Q: What does HSE06 hybrid DFT give for GdP<sub>5</sub>(10-1) [P2<sub>1</sub>/m] (P-terminated, with GdP<sub>2</sub> beneath, from the bulk band edges)?
A: The ionization energy is 5.13 eV.

Task: estimate the r2SCAN meta-GGA result for Nb<sub>2</sub>RuPtSn<sub>2</sub>(101) [I-42d] (NbSn-terminated, with Pt, NbSn and Ru beneath, from the bulk band edges).
Answer: ionization energy 4.70 eV

Q: What does HSE06 hybrid DFT give for the (100) face of Ag3N5O6 [Cmc21] (top layer AgN3, then O, from the bulk band edges)?
A: The ionization energy is 6.43 eV.

Task: estimate the HSE06 hybrid DFT result for SrYScTe<sub>4</sub>(111) [P2/m] (Te-terminated, with SrYScTe<sub>2</sub> beneath, from the bulk band edges).
Answer: ionization energy 4.92 eV